clean molybdenum (110) surface, ordered monolayer of the sulfonic acid C18H38O3S (R-SO3H → RSO3* + ½ H2, R = octadecyl), 4.09 molecules per square nanometre, with 2 in the computational cell by rev-vdW-DF2 => number of gauche bonds in the tails 0 per cell, mean number of bonds to the surface 3 per molecule, mean bond length from the molecule's O to the surface's Mo 2.26 Å
reaction Rh(C2H4)2(Cp)* → Rh(C2H4)(Cp)* + C2H4* on Si-terminated MnP-type RhSi(011) (axes b < a < c) by RPBE//rev-vdW-DF2 => energy of the transition state relative to the gas-phase reactant 0.91 eV
binding of the C6H4N3⁻ anion to [Cu(H2O)6]²⁺ yielding [Cu(C6H4N3)(H2O)4]⁺ + 2 H2O in water, ligand, in any protonation state: benzotriazole by ωB97M-V/SMD//B3LYP-D4 with no outer waters (remark: this method missed its lab check; the method's mean absolute error on like measurements is 8.1 log units) => log10 of the binding constant at 25 °C 11.1, standard Gibbs energy of reaction at 25 °C -63.4 kJ/mol
wurtzite GaN(0001) thin-film capacitor with its top and bottom Rh(111) electrodes shorted together, 8 cation layers thick, fcc Rh strained to match the film, abrupt interfaces, single domain by r2SCAN+rVV10 (remark: the same calculation in HSE06 missed its lab check; in GaN, electron barriers came out too high and hole barriers too low) => electron barrier (interface that the polarization points away from) 1.27 eV, electron barrier (interface that the polarization points toward) 1.43 eV, hole barrier (interface that the polarization points away from) 1.05 eV, hole barrier (interface that the polarization points toward) 0.88 eV
(101) face of alpha-cristobalite SiO2 with 2.4 O-bound trimethylsilyl groups and 2.4 OH groups per square nanometre, Cl atom (bonded to Al; one of 3 alike) of intact adsorbed AlCl3, at a coverage of 0.61/nm² by r2SCAN+rVV10 (remark: one of several forms of this termination) => bond length Cl-Al 2.11 Å, height above the adsorbate-free surface's top heavy atom -0.5 Å
intrinsic stacking fault on (1 1 1) with displacement vector 1/6[1 1 -2] in fcc Cu by PBEsol (remark: not checked against measurements) => stacking fault energy 0.048 J/m²
In-Ga-O in the amorphous phase (In:Ga at. ratio 1:1), Ga atom (bonded to 5 O; to 4 O without the defect; 3.80 Å from the defect) at interstitial H (charge -1; as a hydroxyl; nearest metals In at 2.4 Å, In at 2.5 Å, Ga at 2.8 Å, In at 2.9 Å and In at 3.0 Å) by r²SCAN (remark: such values missed their lab check; a learned potential made the glass; it may ionize in a larger cell; metals trap two of the electrons, and in HSE06 such forms are almost never as stable as charge +1; includes a lasting rearrangement of the glass) => quadrupole coupling C_Q of ⁷¹Ga 20.7 MHz, field-gradient asymmetry η 0.81
Cl-covered Si(001)-2×1, reaction SiH4(g) + Cl* → SiH3* + HCl(g) (exchange with a surface group; the two bonds swap partners) at a surface Si atom, 2.36 nm² cell by RPBE//r2SCAN+rVV10 (remark: not checked against measurements; other bonds change too) => reaction energy (from the separated reactants to the separated products) 0.68 eV, reaction energy (from the separated reactants to the adsorbed products, before desorption) 1.57 eV
baddeleyite-type hafnium oxide, Ca_Hf center, defect charge -2, concentration 1e20 cm⁻³, carrier-phonon scattering not included by HSE06 (partly with r2SCAN force constants) + T-matrix and Boltzmann transport (remark: the same calculation in r2SCAN missed its lab check on dopants that give free carriers; the defect's scattering is probably a little low; the host's anharmonic force constants fit less well than usual) => mean phonon-defect scattering rate from the force-constant change alone (1.5 THz) 1.7 ns⁻¹, mean phonon-defect scattering rate from the force-constant change alone (2 THz) 6.0 ns⁻¹, mean phonon-defect scattering rate from the force-constant change alone (3 THz) 30 ns⁻¹, mean phonon-defect scattering rate from the force-constant change alone (4 THz) 47 ns⁻¹, mean phonon-defect scattering rate from the force-constant change alone (6 THz) 77 ns⁻¹, mean phonon-defect scattering rate from the force-constant change alone (8 THz) 82 ns⁻¹
loss of H⁺ from [Ru(OH)3(H2O)3]⁺ to give [Ru(OH)4(H2O)2] in water by r2SCAN-D4/SMD//B3LYP-D4 with 12 explicit outer waters (remark: the same calculation in ωB97M-V/SMD missed its lab check; the method's mean absolute error on like measurements is 2.6 log units) => pKa at 25 °C 0.7
germanium in Fd-3m, interstitial Pt atom at a coherent twin interface on the (111) plane, charge q = 0, vs. its ground-state bulk site by PBEsol on rescaled r2SCAN geometries (VASP) (remark: not checked against measurements) => site energy (1.6 Å from the fault's middle, beside 6 Ge) -0.141 eV
Gd-doped polar orthorhombic Hf0.5Zr0.5O2 (Pca2₁) with Gd on 6.25% of cation sites and charge-compensating vacancies on 1.56% of O sites, in-plane cell vectors of the polar phase's (111) plane scaled by -3% biaxial strain, own orientation of lowest energy, one special quasi-random Hf15Zr15Gd2O63 cell by HSE06 on r2SCAN+rVV10 geometries (remark: not checked against measurements; 4f levels left out) => highest filled level relative to the polar Pca21 film's (aligned at the anions) 0.00 eV, lowest empty level relative to the polar Pca21 film's (aligned at the anions) 0.01 eV
SnO2 (P42/mnm) with W on 6.25% of the Sn sites (1.7×10²¹ cm⁻³), periodic array of neutral dopants, at the undoped r2SCAN lattice, no spin-orbit coupling by TASK on r2SCAN geometries (remark: not checked against measurements; dopant states pin the Fermi level, so the carrier count is an estimate) => calculated mean energy of the majority-spin W d level in the gap (above the valence band edge) 2.28 eV, calculated bottom of the majority-spin W d level in the gap (above the valence band edge) 2.18 eV, calculated top of the majority-spin W d level in the gap (above the valence band edge) 2.35 eV, filling of the majority-spin W d level in the gap 100 %, share on W of the majority-spin W d level in the gap 74 %
amorphous Al2O3 with 7.2 OH/nm², reaction O-H* + MoOCl4 → O-MoOCl3* + HCl at a full inhibitor layer of acetic acid (bound by AcOH + OH* → C2H3O2* + H2O; 5.4 per nm²), less one molecule per cell,, 1.11 nm² supercell by rev-vdW-DF2//r2SCAN+rVV10 (remark: not checked against measurements; a surface atom is drawn up, over an unknown barrier; an unconfirmed saddle; one patch of a glass that a learned potential made; the reference layer relaxed to a lower form; the slab has a lower form) => transition-state energy (relative to the separated reactants) 1.02 eV, activation barrier (from the adsorbed state) 1.68 eV, shift of the transition-state energy by the inhibitor (inhibited less uninhibited surface, each at its best site) 2.01 eV
amorphous WO3 surface bearing 4.1 OH groups per square nanometer, a model of the native oxide on W metal, MoCl5 adsorbed on a full inhibitor layer of bis(dimethylamino)dimethylsilane (bound by SiMe2(NMe2)2 + 2 H* → SiC4H13N* + C2H7N; 2.0 per nm²), 1.46 nm² supercell by transition-state theory on rev-vdW-DF2//r2SCAN+rVV10 (remark: not checked against measurements; one patch of a glass that a learned potential made; other bonds change too; with estimated vibrations) => Arrhenius activation energy of molecular desorption (400 °C) 0.46 eV, log10 of the rate constant of molecular desorption in s⁻¹ (250 °C) 12.1, log10 of the rate constant of molecular desorption in s⁻¹ (400 °C) 13.1
diamond (carbon), N_C-Si_C pair, lowest-energy structure taken separately for each charge by HSE06 => transition level above valence band (0/-1) 4.19 eV, pressure coefficient of the transition level's height above the valence band (0/-1) 1 meV/GPa, pressure coefficient of the transition level's depth below the conduction band (0/-1) 4 meV/GPa
Te + Pb system (two neutral atoms in free space), lowest electronic state found, classical scattering, repulsive part of the potential, vs. center-of-mass energy by scalar-relativistic CCSD(T) (remark: not checked against measurements) => momentum-transfer cross section (at 100 eV) 6.08 Å², momentum-transfer cross section (at 300 eV) 4.03 Å²
Mg + Kr system (two neutral atoms in free space), lowest-lying state found, measured from the free-atom dissociation limit by scalar-relativistic PBE0 (remark: not checked against measurements) => interaction energy (3 Å apart) 0.256 eV, interaction energy (3.25 Å apart) 0.131 eV, interaction energy (3.5 Å apart) 0.062 eV, interaction energy (3.75 Å apart) 0.025 eV
MgPt5As in P4/mmm, r2SCAN-optimized geometry by r2SCAN + Boltzmann transport with a constant mean free path (remark: not checked against measurements) => transverse orbital magnetoresistance Δρ/ρ (averaged over three axes, with field times mean free path at 100 T nm) 1.4 %, transverse orbital magnetoresistance Δρ/ρ (averaged over three axes, with field times mean free path at 1000 T nm) 31 %, longitudinal orbital magnetoresistance Δρ/ρ (averaged over three axes, with field times mean free path at 100 T nm) 0.44 %, longitudinal orbital magnetoresistance Δρ/ρ (averaged over three axes, with field times mean free path at 1000 T nm) 12 %
tetragonal perovskite barium titanate, Na_i center by DD-RSH-CAM (remark: the perfect host is probably unstable at 0 K; a lower state may be missing; this method missed its lab check on levels) => zero phonon line (hole capture at charge 0) 3.62 eV, relaxation energy (hole capture at charge 0) 1.21 eV, mean phonon energy (hole capture at charge 0) 83 meV, lower bound on the Huang Rhys factor (hole capture at charge 0) 14.6, classical barrier to nonradiative capture (hole capture at charge 0) 1.21 eV, emission peak if radiative (hole capture at charge 0) 2.41 eV
gas-phase dissociative electron attachment e⁻ + InMe(O2CH) → InMe⁻ + O2CH by PBE0-D3(BJ)//ωB97X-D3(BJ) (remark: not checked against measurements) => thermochemical threshold energy at 0 K 2.68 eV
H2O* + F* -> HF* + OH* step on the Al-terminated θ-CuAl2(001) slab by harmonic transition-state theory on RPBE//rev-vdW-DF2 (remark: a lower minimum than the products' lies just after the saddle) => log10 of the backward rate constant in s⁻¹ (300 °C, per site at unit coverages) 13.1
platinum silicide in Pnma, free-standing [010] NW (diameter 0.46 nm), 4 atoms/cell, cell formula Pt2Si2 by r²SCAN (remark: the relaxation wasn't fully converged; magnetic here, unlike the bulk, perhaps spuriously; functionals differ widely on its moments; its moments gain little, and may vanish with more k-points) => density of states at the Fermi level 0.735 states/(eV atom)
β-silicon nitride, Vac_N-H_i pair, charge -1, spin 1/2, on the N site with 3 Si at a mean 1.74 Å, about C1 symmetry, nucleus: Si with 4 N at 1.71 to 1.74 Å, 5.48 Å from the atom with the most spin by r2SCAN on HSE06 geometries (remark: this charge is never the stable one) => net spin on the atom (in its Voronoi cell) 0.011 electrons